Computed values

Compound  Space group  System  expt.  Functional  Result
Co(SCN)2  C2/m  -  -  DFT (r2SCAN)  depth of absorption at 30.4 nm by TDDFT 40.0 nm; depth of absorption at 58.4 nm by TDDFT 12.2 nm; reflectance at 30.4 nm by TDDFT 0.31 %; reflectance at 58.4 nm by TDDFT 8.78 %
filled skutterudite Fe4LaAs12  -  -  -  r2SCAN, from the Fermi surface  mean plasma frequency 1.14 eV
Ga4GeSb2Se  I-4  -  -  hybrid DFT (HSE06)  calculated least direct gap 0.82 eV; calculated band gap with spin-orbit coupling 0.65 eV
orthorhombic CoLi2SiO4  Pna21, orthorhombic  -  -  r2SCAN+U, for one domain at 0 K  size of the longitudinal piezoelectric coefficient d along c 8.2 pC/N
rhombohedral BiSb3Te6  R3m, rhombohedral  -  -  strained cells' levels (r2SCAN, without spin-orbit coupling)  electrons' deformation potential 3.9 eV
orthorhombic AlNb2Ta  Cmmm, orthorhombic  -  -  Meep, on r2SCAN  contrast of the mask's dense lines 91.6 %; mask's difference in best focus between two pitches 10.7 nm
orthorhombic CuLaBaS3  Pnma, orthorhombic  -  -  hybrid DFT (HSE06)  energy of formation -1.94 eV per atom
Y2ScN3  P-3m1  -  -  DFT (r2SCAN)  electronic permittivity by r2SCAN 9.93
hexagonal Re4Hf9As (11-20)  P63/mmc, hexagonal  -  -  DFT (r2SCAN)  surface energy 2.14 J/m²
rhombohedral Ga2LiKCs4F12  R-3m, rhombohedral  -  -  DFT (r2SCAN)  calculated Kane energy of the transition across the least direct gap 0.00 eV
HfGeSe  P4/nmm  -  density 9.8 g/cm³ (tetragonal, X-ray density from lattice parameters)  DFT (r2SCAN)  density 9.71 g/cm³; energy above competing phases -28 meV/atom; cohesive energy 5.30 eV/atom; states at Fermi level 0.11 per eV per atom
monoclinic AlGa2InO6 (100)  C2/c, monoclinic  -  -  DFT (PBEsol)  surface energy 1.07 J/m²
rhombohedral AlScCO  R-3m, rhombohedral  -  -  rev-vdW-DF2  energy of formation -1.54 eV per atom
triclinic Dy12Ge5S28  P1, triclinic  -  -  hybrid DFT (HSE06)  volume 21.3 Å³ per atom
CaHg2Cd  Fm-3m  -  -  r2SCAN+rVV10  density 9.99 g/cm³; energy above competing phases -9 meV/atom; cohesive energy 1.69 eV/atom; states at Fermi level 0.44 per eV per atom
cubic Cr4Cu3LaO12  Im-3, cubic  -  -  r2SCAN+U  calculated height of the onset of absorption above the band gap 0.15 eV; birefringence at 589 nm 0.000; refractive index at 589 nm 2.32
orthorhombic Co3NbTi2  Imma, orthorhombic  -  -  DFT (r2SCAN)  net moment 0.63 μB per atom
tetragonal Y5SiS4  I4/m, tetragonal  -  -  DFT (r2SCAN)  phonon-limited resistivity at 300 K along the best direction in r2SCAN 18.03 μΩ cm
monoclinic GeSeS  P21/c, monoclinic  -  -  DD-r2SCANH with spin-orbit coupling  excess of the least direct gap over the band gap by DD-r2SCANH 0.36 eV
monoclinic CaGe3Se4 (001)  Pm, monoclinic  -  -  DFT (r2SCAN)  surface energy 0.29 J/m²
orthorhombic LiGeI3  Cmc21, orthorhombic  -  -  HSE06+D3  highest vibration at Γ, without the longitudinal shift, in HSE06 260 cm⁻¹; share of the strongest infrared line in the strength of all, in HSE06 17 %; strength of the strongest infrared line in HSE06 237 km/mol per formula unit; strength per volume of all the infrared lines in HSE06 8.76 km/mol per Å³
cubic Pr3GeN  Pm-3m, cubic  -  -  r2SCAN+rVV10  density 6.93 g/cm³; energy above competing phases 101 meV/atom; states at Fermi level 0.54 per eV per atom
Ti3P-type Nb3Si  P42/n  (130) surface  -  DFT (r2SCAN)  work function 3.89 eV
tetragonal WZrO4  I41/amd, tetragonal  -  -  HSE06, on the structure from r2SCAN+U, of the electrons alone, at long wavelengths  birefringence 0.017; refractive index 2.328